First-principles data

When trigonal PbSiCSn in P3m1 is calculated with BLYP+SOC (remark: doubtful: it includes the strain energy of another functional's geometry), the E_f is 0.4 eV per atom.
We ran PET-OMAD-S (machine-learned potential) on tetragonal Cd₄YSbO₄ in P4/mmm (under 5 GPa pressure) and found that its lowest optical phonon frequency at Γ (imaginary shown as negative) is 39.66 cm-1.
We ran optB88-vdW on rhombohedral AlTlSSe in R3m ((0001)-plane biaxial strain: +2.25%) (remark: without LO-TO splitting) and found that its highest-frequency Γ mode without LO–TO splitting is 337 cm-1.
When monoclinic ordered Na₀.₂₅Li₁.₇₅O in Cm ((010)-plane biaxial strain: +1%) is calculated with PBEsol (remark: doubtful), the mh* (harmonic average over directions) is 2.256 m_0.